Calculated properties

outward diffusion of O at the N-terminated ε-TaN(10-11) surface, 1.2 O atoms/nm², from its most stable site up to 2.15 Å deep to that on the surface by BEEF-vdW + harmonic transition-state theory on rescaled rev-vdW-DF2 geometries and vibrations (remark: not checked against measurements; metastable, as a structure with a displaced host atom lies lower) → log10 k (k in s⁻¹) at 200 °C 12.5, log10 k (k in s⁻¹) at 300 °C 12.6, log10 k (k in s⁻¹) at 400 °C 12.7
Ni(CO) on Al-terminated Ni₂Al₃(101̄1) by r²SCAN+rVV10//rev-vdW-DF2 (remark: the same calculation in rev-vdW-DF2 missed its lab check) → ΔE_form (ref. Ni(s), CH₄(g), H₂O(g), H₂(g)) 1.12 eV
alpha-quartz SiO2 in P3221, N on O's site next to interstitial Na, charge +1, spin 1/2, about C1 symmetry, nucleus: Si with 3 O at 1.59 to 1.63 Å and 1 N at 1.72 Å, 1.72 Å from the atom with the most spin by r²SCAN on HSE06 geometries (remark: the isotropic part lacks core polarization) → isotropic hyperfine constant a(²⁹Si) 39.8 MHz, ²⁹Si dipolar hyperfine coupling T (A∥ = a_iso + 2T) 0.32 MHz
polar orthorhombic (Pca21) HfO2 with Y on 12.5% of the cation sites and compensating vacancies on 3.12% of the O sites, (001) film at 0% biaxial strain, one quasi-random Hf28Y4O62 cell, uniform polarization reversal through the tetragonal structure by DFT (PBEsol) (remark: the same calculation in r2SCAN+rVV10 missed its lab check; the tetragonal structure is distorted; real films switch at far lower fields) → forward-switching intrinsic Ec, from the steepest gradient of the energy–polarization path 10.1 MV/cm, intrinsic coercive field from the maximum slope of the switching path, backward 8.7 MV/cm
Ru(acac)3* + H* → Ru(acac)2* + Hacac* on Ru(101̄5), Hacac: acetylacetone (enol), acac: acetylacetonate by harmonic transition-state theory on rev-vdW-DF2 (remark: this method missed its lab check on barriers; the path may rise further; the barrier may be far too high, as the path may not begin at the reactant's lowest pose; only an estimate, as no saddle converged) → log10(kf/s⁻¹) at 200 °C, per site at unit coverages 6.9, log10(kf/s⁻¹) at 300 °C, per site at unit coverages 7.8, log10(kf/s⁻¹) at 400 °C, per site at unit coverages 8.5, log10(k_rev/s⁻¹) at 300 °C, per site at unit coverages -1.1
LiF(100), ligand transfer F* + Al(C2H5)3 → C2H5* + AlF(C2H5)2, which hands C2H5 to a top Li atom (originally bonded to 5 F), lateral cell area of 1.18 nm² by RPBE//r²SCAN+rVV10 (remark: r2SCAN+rVV10 missed its lab check on barriers; a higher saddle may lie on the way; a lower path may exist; the saddle covers only part of the step) → forward activation barrier starting from the adsorbed reactant 2.04 eV, saddle-point energy relative to the separated reactants 2.09 eV, ETS − E_intermediate for the reverse step 1.33 eV, effective barrier including desorption, defined as the largest rise from any state to a later state 2.09 eV
wurtzite Al₀.₆₇Sc₀.₃₃N(0001) capacitor with short-circuited Mo(110) electrodes, 8 cation planes thick, ordered alloy with zigzag chains of the rarer cation, bcc Mo strained to fit the film, single domain, with Ga in place of all the outermost cations at its top interface, polarized away from the top interface, planes counted from the interface that the polarization points away from by r²SCAN+rVV10 (remark: not checked against measurements; an interface reacted) → mean Bader charge per cation in cation plane 1 1.29 e, mean Bader charge per cation in cation plane 2 2.24 e, mean Bader charge per cation in cation plane 3 2.24 e, mean Bader charge per cation in cation plane 4 2.24 e, mean Bader charge per cation in cation plane 5 2.24 e, mean Bader charge per cation in cation plane 6 2.24 e
amorphous GaZnO_x (Ga/Zn = 5/1), Ga atom (bonded to 4 O; 3.73 Å from the defect) at an O vacancy (charge +2; the missing O was bonded to 2 Ga and 1 Zn; nearest metals Ga at 2.0 Å, Ga at 2.1 Å, Zn at 2.5 Å, Ga at 3.6 Å and Zn at 3.7 Å) by LAK on r²SCAN geometries (remark: such values missed their lab check; a learned potential made the glass) → gallium-71 quadrupolar coupling C_Q -19.4 MHz
a Si dangling bond (backed by two O and one Si) near the interface of SiO2 on Si(111), 1.4 Å into the amorphous SiO2 from interface 1, total charge +1, reaction: Si-H + H in a bond of the channel → bare Si + H2 by HSE06 hybrid DFT (remark: one path at one site in one model; this method missed its lab check) → reverse barrier 1.09 eV
wurtzite AlN in #186, Ca_{Al}-Ga_{Al} complex, charge +1, spin 1, about C1 symmetry, nucleus: Ga with 4 N at 1.92 to 1.95 Å, part of the defect, 1.95 Å from the atom with the most spin by HSE06 hybrid DFT (remark: the isotropic part lacks core polarization) → ⁶⁹Ga principal hyperfine coupling constant (smallest in magnitude) -42.3 MHz, ⁶⁹Ga A-tensor eigenvalue of intermediate magnitude -44.9 MHz, principal value of A(⁶⁹Ga) with the greatest magnitude -45.1 MHz
wurtzite BeO, v_{O}-Hᵢ complex, q = +1, C3v by PBEsol at r²SCAN's lattice (remark: the H fills the vacancy) → average H–Be bond length over 3 bonds to the defect H 1.775 angstrom
a-In₂O₃, O atom (bonded to 4 In; 3.67 Å from the defect) at interstitial H (charge +1; as a hydroxyl; nearest metals In at 2.6 Å, In at 2.6 Å, In at 2.6 Å, In at 2.7 Å and In at 2.8 Å) by r2SCAN meta-GGA (remark: not checked against measurements; a learned potential made the glass; without the cell's charged background, about 0.2 eV higher per unit of positive charge; with the core hole its sign may differ) → initial-state O 1s core-level shift (CLS) from the mean O binding energy in the defect-free film 0.39 eV, ΔEB(O 1s, initial state) with respect to the same site in the defect-free cell 0.06 eV
zinc-blende AsGa, O_{As}-Hᵢ complex, μ_tot(q = +1) = 1 μB, μ_tot(q = 0) = 0 μB, q = 0 in a metastable atomic configuration by r2SCAN meta-GGA (remark: one charge is never the lowest (negative U); it has rearranged away from the named sites; from an extrapolated curve; such values missed their lab check) → E_rel (q = +1, from the q = 0 geometry) 0.76 eV
10-cation-layer α-Ga₂O₃(101̄0) slab (corundum, R3̄c) in vacuum, top and bottom surfaces each with 3 H₂O added per 67 Å², Miller indices of the 5.0 × 5.0 × 13.4 Å cell by r²SCAN+rVV10 (remark: not checked against measurements) → ⟨q_Bader⟩ of cations in cation layer 1 (surface layer = 1, average of both faces) 1.94 e, ⟨q_Bader⟩ of cations in cation layer 2 (surface layer = 1, average of both faces) 1.96 e, ⟨q_Bader⟩ of cations in cation layer 3 (surface layer = 1, average of both faces) 1.97 e, ⟨q_Bader⟩ of cations in cation layer 4 (surface layer = 1, average of both faces) 1.97 e, ⟨q_Bader⟩ of cations in cation layer 5 (surface layer = 1, average of both faces) 1.98 e
rutile SnO2 in P42/mnm, Ga on Sn's site, charge +1 by DFT (PBEsol) → Ga–O distance (5th nearest O atom) 2.06 angstrom, bond-stretching force constant k between Ga and its 5th closest O atom 1.4 eV/Å², Ga–O distance (6th nearest O atom) 2.32 angstrom, bond-stretching force constant k between Ga and its 6th closest O atom 0.6 eV/Å²
N₃Ta₄ in #139, Niᵢ defect, ordered-vacancy NaCl-type structure by r2SCAN meta-GGA (remark: not checked against measurements; the ideal crystal is unstable in this method) → Ni defect formation energy (reference: elemental bulk Ni) 2.43 eV
Ga vacancy near the SiO₂/GaN interface, polar faces, 0.6 Å into the GaN from interface 1, the Ga face, (0001), of GaN against SiO2, at a site bonded to 3 N + 1 O, Fermi level at the VBM of GaN, against α-Ga by HISS (remark: one site in one model; includes a wider rearrangement of the stack; a hybrid's energy for a metal is a doubtful reference; not checked against measurements) → E_f (q = +4) -0.29 eV, E_f (q = +1) 2.86 eV, E_f (q = -2) 12.11 eV
amorphous GaZnO_x (Ga/Zn = 1/1), Zn atom (bonded to 4 O; 3.21 Å from the defect) at interstitial H (charge -1; as a hydroxyl; nearest metals Zn at 2.4 Å, Zn at 2.4 Å, Zn at 2.6 Å, Zn at 2.7 Å and Zn at 3.2 Å) by r2SCAN meta-GGA (remark: not checked against measurements; a learned potential made the glass; metals trap two of the electrons; includes a lasting rearrangement of the glass; without the cell's charged background, about 0.2 eV higher per unit of positive charge; with the core hole its sign may differ) → initial-state Zn 1s core-level shift (CLS) from the mean Zn binding energy in the defect-free film -0.64 eV, ΔEB(Zn 1s, initial state) with respect to the same site in the defect-free cell 0.11 eV
bulk AlSb (F-43m) in which 1.56% of the antimony sites are occupied by oxygen (impurity density 2.7×10²⁰ cm⁻³), periodic array of neutral dopants, undoped r2SCAN+rVV10 lattice, site symmetry 3m, no SOC by TASK on r²SCAN geometries (remark: not checked against measurements) → calculated lowest majority-spin in-gap impurity band centre, E − E_VBM 0.38 eV, calculated bottom of the lowest majority-spin impurity band in the gap, above the valence band edge 0.23 eV, calculated top of the lowest majority-spin impurity band in the gap above the valence band edge 0.42 eV, filling of the lowest majority-spin dopant-induced band inside the gap 100 %, localisation on the O atom of the lowest majority-spin in-gap impurity band 6 %, fraction on the neighbours of O of the lowest majority-spin impurity band in the gap 26 %
a-In–Ga–Zn–O with cation ratio In:Ga:Zn = 1:3:6, Zn atom (neighbours O at 1.92, 1.95, 2.15 and 2.37 Å; nearest metal In at 2.81 Å; 1.94 Å from the defect) at an O vacancy with one H 2.8 Å away (charge 0; as H on metal; the missing O was bonded to 2 In, 1 Ga and 1 Zn; the metals nearest to the vacant site are In at 1.2 Å, Zn at 1.9 Å, Ga at 2.5 Å, In at 3.2 Å and Zn at 3.4 Å) by LAK on r²SCAN geometries (remark: a learned potential made the glass; it may ionize in a larger cell; this form is never the stable one in HSE06) → s contribution to the local spin moment in the PAW sphere 0.029 electrons, p-electron spin moment of the atom within its PAW sphere 0.026 electrons, d-projected spin population within the atomic PAW sphere 0.013 electrons
alpha-Al2O3 in R-3c, La on Al's site next to Si on Al's site, charge 0, spin 1/2, about C1 symmetry, nucleus: O with 1 Si at 1.71 Å, 2 Al at 1.83 to 1.93 Å and 1 La at 2.55 Å, 1.71 Å from the atom with the most spin by r²SCAN on HSE06 geometries (remark: this charge is never the stable one; in a test radical the isotropic part was over 25% off the all-electron value) → isotropic hyperfine parameter a for ¹⁷O -120 MHz, axial component of the ¹⁷O hyperfine tensor, (A∥ − A_iso)/2 -12.2 MHz
W in #223, vacancy-assisted Au migration, substitutional on the W site, paired with V_W by optB86b-vdW on r²SCAN geometries (remark: the same calculation in r2SCAN missed its lab check on differences between solutes) → intrinsic diffusion activation energy (equilibrium vacancies) 6.40 eV, extrinsic diffusion activation energy (fixed vacancy concentration) 2.79 eV
wurtzite GaN in #186, Pd_{Ga} defect, charge +1, spin 1, about C3v symmetry, nucleus: Ga with 4 N at 1.93 to 1.98 Å, 3.18 Å from the atom with the most spin, mean of 3 alike by r²SCAN on HSE06 geometries (remark: the isotropic part lacks core polarization; in a test radical the isotropic part was over 25% off the all-electron value) → ⁶⁹Ga isotropic hyperfine coupling -18.8 MHz, ⁶⁹Ga anisotropic hyperfine parameter b (A∥ = a + 2b) 0.58 MHz
amorphous In-Ga oxide (In:Ga = 1:5), O atom (bonded to 3 Ga; 2.19 Å from the defect) at an O vacancy (charge +2; the missing O was bonded to 3 Ga; nearest metals Ga at 2.0 Å, Ga at 2.0 Å, Ga at 2.3 Å, Ga at 2.8 Å and Ga at 3.0 Å) by r2SCAN meta-GGA (remark: not checked against measurements; a learned potential made the glass; without the cell's charged background, about 0.2 eV higher per unit of positive charge; with the core hole its sign may differ) → initial-state O 1s core-level shift (CLS) from the mean O binding energy in the defect-free film 0.24 eV, ΔEB(O 1s, initial state) with respect to the same site in the defect-free cell 0.55 eV
β-Si₃N₄(0001) functionalized with NH₂ at 6.0/nm² and NH at 6.0/nm², band of the Ru-N stretch of NH bonded to Ru and Si (mixed with the skeletal bend at Si bonded to four N; one mode per cell) at the reacting site after the step N-H* + Ru(EtCp)(dmpd) → N-Ru(EtCp)* + Hdmpd (dmpd = 2,4-dimethylpentadienyl), lateral cell size 1.5 nm² by r²SCAN+rVV10 (remark: not checked against measurements; the product may have lower forms; less sure, as it couples to atoms that were held) → IR intensity per cell from the dynamic dipole normal to the surface 14 km/mol
gaseous InCl2(StBu), name: (tert-butanethiolato)dichloroindium by binary-encounter-Bethe (BEB) theory on G0W0 levels//ωB97X-D3(BJ) (remark: not checked against measurements) → total cross section for ionization by electron impact at 70 eV 25.9 Å², total cross section for ionization by electron impact at 100 eV 25.0 Å², total cross section for ionization by electron impact at 200 eV 19.6 Å², total cross section for ionization by electron impact at 500 eV 11.5 Å², total cross section for ionization by electron impact at 1000 eV 6.97 Å²
a-In–Ga–Zn–O with cation ratio In:Ga:Zn = 2:3:1, O atom (bonded to 2 In and 1 Zn; to 2 In, 1 Ga and 1 Zn without the defect; 2.61 Å from the defect) at an O vacancy with one H 3.4 Å away (charge -1; as H on metal; the missing O was bonded to 2 In, 1 Ga and 1 Zn; the metals nearest to the vacant site are In at 1.5 Å, In at 1.8 Å, In at 2.6 Å, In at 2.8 Å and Ga at 3.4 Å) by r2SCAN meta-GGA (remark: not checked against measurements; a learned potential made the glass; metals trap two of the electrons, and in HSE06 such forms are almost never as stable as charge +1; without the cell's charged background, about 0.2 eV higher per unit of positive charge; with the core hole its sign may differ) → initial-state O 1s core-level shift (CLS) from the mean O binding energy in the defect-free film -0.55 eV, ΔEB(O 1s, initial state) with respect to the same site in the defect-free cell -0.49 eV
amorphous In-Ga-Zn oxide (In:Ga:Zn = 2:1:3), Zn atom (bonded to 4 O; 3.73 Å from the defect) at interstitial H (charge -1; as a hydroxyl; nearest metals Zn at 2.2 Å, In at 2.4 Å, In at 2.6 Å, Zn at 2.7 Å and Zn at 2.8 Å) by r2SCAN meta-GGA (remark: not checked against measurements; a learned potential made the glass; it may ionize in a larger cell; metals trap two of the electrons, and in HSE06 such forms are almost never as stable as charge +1; without the cell's charged background, about 0.2 eV higher per unit of positive charge; with the core hole its sign may differ) → initial-state Zn 1s core-level shift (CLS) from the mean Zn binding energy in the defect-free film 0.14 eV, ΔEB(Zn 1s, initial state) with respect to the same site in the defect-free cell -0.06 eV
ZrF₃-NH₂ (solvent: water), reactant, before attack at the bond written as a dash by B3LYP-D4/C-PCM → r(Zr–N_leaving) 2.019 angstrom
a-In–Ga–Zn–O with cation ratio In:Ga:Zn = 3:2:1, Ga atom (bonded to 4 O at 1.85 to 1.90 Å), pristine structure from quench run 4 by LAK on r²SCAN geometries (remark: such values missed their lab check; a learned potential made the glass) → gallium-71 quadrupolar coupling C_Q 14.9 MHz
a-In–Ga–Zn–O with cation ratio In:Ga:Zn = 5:1:6, In atom (bonded to 6 O; 3.06 Å from the defect) at interstitial H (charge +1; as a hydroxyl; nearest metals Zn at 2.5 Å, Zn at 2.5 Å, Zn at 2.5 Å, Zn at 2.6 Å and Zn at 2.8 Å) by r2SCAN meta-GGA (remark: such values missed their lab check, which had only other elements; a learned potential made the glass; includes a lasting rearrangement of the glass; the sign means little, as η is near 1) → C_Q(¹¹⁵In) 219 MHz, EFG tensor asymmetry 0.90
Zr(CH₃O) on ZrSi₂(021) (axes c < a < b), Si termination by RPBE//rev-vdW-DF2 (remark: the same calculation in rev-vdW-DF2 missed its lab check) → ΔE_form (ref. Zr(s), CH₄(g), H₂O(g), H₂(g)) -0.99 eV